At the r2SCAN+rVV10 level, HfTiHSe (P4/nmm, tetragonal) shows a magnetic moment of 0.00 μB/atom. At the LAK level, BaMg8Zn7Si16P32 (P-4) shows a magnetic moment of 0.00 μB/atom. According to r2SCAN+rVV10, KY2SbTe2 (P-3m1, trigonal) has a magnetic moment of 0.00 μB/atom. According to r2SCAN+D4, W2Sb2O11 (R32, rhombohedral) has a magnetic moment of 0.00 μB/atom. At the r2SCAN level, Fe2RhPd (P4mm, tetragonal) (remark: the magnetic order is undecided) shows a magnetic moment of 1.85 μB/atom. According to r2SCAN, ilmenite-type lithium niobate (R-3, rhombohedral) has a magnetic moment of 0.00 μB/atom. According to r2SCAN, Nb2S (P4/nmm) has a magnetic moment of 0.00 μB/atom. According to r2SCAN, Cd2ScTaO6 (P21/c) has a magnetic moment of 0.00 μB/atom.